Task: estimate the DFT-PBEsol result for tetragonal AgHfZr in I4mm.
Answer: Θ_D (elastic) 267.9 K